DFT results

BHN(C(CH3)(NCH3))(CH3)* → BN(C(CH3)(NCH3))(CH3)* + H* on the Ru(10-15) surface was studied in RPBE//rev-vdW-DF2 (remark: a bond is so stretched that an adsorbate may be little more than its pieces), where its activation energy from the adsorbed reactant equals 0.33 eV.
Within r²SCAN+rVV10//rev-vdW-DF2, the H-transfer step from adsorbed Mo(OH) to the Mo(110) surface, Mo(OH)* → MoO* + H* (remark: the same calculation in rev-vdW-DF2 missed its lab check) is found to have an activation energy from the adsorbed reactant of 0.65 eV.